DFT results

Formula, Case, Method, Remark, "E_B, positive when bound, relative to interstitial F 5.4 Å deep in amorphous SiO2, E_F = E_VBM of amorphous InGaZnO4 [eV]", "Energy to release F to an interstitial site 5.4 Å into amorphous SiO2, Fermi level at mid-gap of amorphous InGaZnO4 [eV]", "F dissociation energy to interstitial F 5.4 Å into a-SiO2, E_F at the CBM of a-InGaZnO4 [eV]"
model 2 of the a-SiO2/a-InGaZnO4 interface with a nearby O vacancy and added F, "0.5 Å deep in a-InGaZnO4, measured from interface 1", r2SCAN, one site in one model; includes a wider rearrangement of the stack; a lower structure may be missing; not checked against measurements, 2.65, 3.41, 3.82